Calculated properties

rev-vdW-DF2 gives the band of the O-H stretch of weakly hydrogen-bonded OH bonded to Hf and Si (one mode per cell) at the reacting site after the step B-O-H* + Hf(NMe2)4 → B-O-Hf(NMe2)3* + HNMe2 (earlier: BCl3 binds at O-H and loses Cl as HCl, then H2O replaces the grafted group's Cl with OH, releasing HCl (twice)) on α-cristobalite SiO2(101) surface with 4.9 single silanol groups per nm² (1.6 nm² supercell) (remark: not checked against measurements; the product may have lower forms) an infrared intensity I⊥ (per cell, field perpendicular to the surface plane) of 49 km/mol.